According to rev-vdW-DF2, splitting of Si(CH$_{3}$)$_{3}$* into co-products Si(CH$_{3}$)$_{2}$* and CH$_{3}$* on the (111) face of platinum (remark: not checked against measurements) has a ΔE$_{rxn}$ (species adsorbed separately) of -0.58 eV.
According to RPBE//rev-vdW-DF2, CHCHNH(ads) → CHCHN(ads) + H(ads) on Al-terminated Ni$_{2}$Al$_{3}$(10$\bar{1}$1) (remark: not checked against measurements) has a ΔE$_{rxn}$ (species adsorbed separately) of 0.31 eV.
At the r²SCAN+rVV10 level, the reaction Zn-O + HF → Zn-F + H-O of one molecule with one Zn-O bond in a-Zn$_{2}$SiO$_{4}$ (at one 2.01 Å bond picked for a low transition state, with the attacked Zn bonded to 4 O, and the leaving O to 1 Si and 3 Zn at angles of 106°, 112° and 113° to the bond) (remark: this method missed its lab check on reaction energies; a learned potential made the glass; other bonds change too; the search is unsure in glasses with a metal; the molecule falls apart with no barrier; includes a lasting rearrangement of the glass) shows an overall reaction energy from the free gas molecule and guest-free glass to the product (negative if downhill) of -1.14 eV.
At the rev-vdW-DF2 level, the reaction Zr(CH3)2Cp2* → Zr(cyclo[CCHCHCHCH])(CH3)2(Cp)* + H* on Al-terminated D023-ZrAl3(110) (remark: this method puts whole depositions too far uphill) shows a ΔE$_{rxn}$ (species adsorbed separately) of -0.36 eV.